First-principles data

Crystal; Symmetry; Method; Result
C9H7BrCuN3O2; P-1; r2SCAN+rVV10; "electrons per atom (filled shells, N 2p) 3.0; band centre from the valence band top (filled shells, N 2p) -6.17 eV; electrons per atom (filled shells, H 1s) 0.6; band centre from the valence band top (filled shells, H 1s) -7.80 eV; electrons per atom (filled shells, Br 4p) 5.6; band centre from the valence band top (filled shells, Br 4p) -3.49 eV"
FeMnO5Y; No. 55; r2SCAN+U; "electrons per atom (filled shells, Y 4d) 1.1; band centre from the valence band top (filled shells, Y 4d) -3.58 eV; electrons per atom (filled shells, Mn 3d) 4.8; band centre from the valence band top (filled shells, Mn 3d) -4.57 eV; electrons per atom (filled shells, Fe 3d) 5.7; band centre from the valence band top (filled shells, Fe 3d) -5.96 eV"
Ba2MgPd4Sb3; No. 115; DFT-r2SCAN; "electrons per atom (filled shells, Sb 5p) 3.9; band centre from the Fermi level (filled shells, Sb 5p) -2.99 eV"
RbGdSiSe4; P21; r2SCAN+rVV10; "electrons per atom (filled shells, Se 4p) 4.7; band centre from the valence band top (filled shells, Se 4p) -1.83 eV"
GaInMg; No. 216; DFT-r2SCAN; "electrons per atom (filled shells, In 5s) 1.1; band centre from the Fermi level (filled shells, In 5s) -6.15 eV; electrons per atom (filled shells, In 5p) 2.2; band centre from the Fermi level (filled shells, In 5p) -3.59 eV; electrons per atom (filled shells, Ga 4s) 1.2; band centre from the Fermi level (filled shells, Ga 4s) -7.07 eV"
CeNSb; No. 129; DFT-r2SCAN; "electrons per atom (filled shells, Sb 5p) 3.3; band centre from the Fermi level (filled shells, Sb 5p) -2.96 eV; electrons per atom (filled shells, N 2p) 3.7; band centre from the Fermi level (filled shells, N 2p) -3.05 eV"
As2Cu5O12; No. 2; DFT-r2SCAN; "electrons per atom (filled shells, Cu 3d) 9.0; band centre from the valence band top (filled shells, Cu 3d) -2.82 eV; electrons per atom (filled shells, As 4s) 0.5; band centre from the valence band top (filled shells, As 4s) -9.27 eV; electrons per atom (filled shells, As 4p) 1.2; band centre from the valence band top (filled shells, As 4p) -5.28 eV"
C3Hf8N3P2; No. 164; DFT-r2SCAN; "electrons per atom (filled shells, N 2p) 4.1; band centre from the Fermi level (filled shells, N 2p) -5.66 eV"